DFT results

We ran PBEsol on r2SCAN+rVV10 geometries on Ruddlesden-Popper-type Sr<sub>4</sub>Zr<sub>3</sub>O<sub>10</sub> (film orientation: (001), biaxial strain: -2%, space group: P21/c, axes: ideal Ruddlesden-Popper cell with a ≤ b) (remark: not checked against measurements; the Ruddlesden-Popper cell can't hold tilts that may lower it) and found that its a-axis Born effective charge averaged over the Sr atoms is 2.42 e, its average Born effective charge of Sr along the b axis is 2.42 e, its site-averaged BEC of Sr along c is 2.66 e, its a-axis Born effective charge averaged over the Zr atoms is 5.95 e, its average Born effective charge of Zr along the b axis is 5.95 e and its site-averaged BEC of Zr along c is 5.39 e.
We ran PBEsol on r2SCAN+rVV10 geometries on Zr-alloyed RP Sr<sub>4</sub>Ti<sub>3</sub>O<sub>10</sub> (2 Ti → Zr per 2 f.u.) (lowest-energy configuration found, zero stress, SG P21/c, ideal RP-cell axes a ≤ b) (remark: not checked against measurements; the Ruddlesden-Popper cell can't hold tilts that may lower it) and found that its a-axis Born effective charge averaged over the Sr atoms is 2.43 e, its average Born effective charge of Sr along the b axis is 2.43 e, its site-averaged BEC of Sr along c is 2.70 e, its a-axis Born effective charge averaged over the Ti atoms is 6.81 e, its average Born effective charge of Ti along the b axis is 6.81 e and its site-averaged BEC of Ti along c is 5.78 e.
When Sr-site co-substituted SrZrO<sub>3</sub> perovskite (1 Bi + 1 Na, 8-f.u. cell) (zero-stress geometry in P1, lowest-energy atomic arrangement found, axes chosen so that a<sub>pc</sub> ≤ b<sub>pc</sub> ≤ c<sub>pc</sub>) is calculated with PBEsol on r2SCAN+rVV10 geometries (remark: not checked against measurements; functionals give different space groups), the a-axis Born effective charge averaged over the Sr atoms is 2.46 e, the average Born effective charge of Sr along the b axis is 2.55 e, the site-averaged BEC of Sr along c is 2.52 e, the a-axis Born effective charge averaged over the Bi atoms is 4.69 e, the average Born effective charge of Bi along the b axis is 3.93 e and the site-averaged BEC of Bi along c is 4.15 e.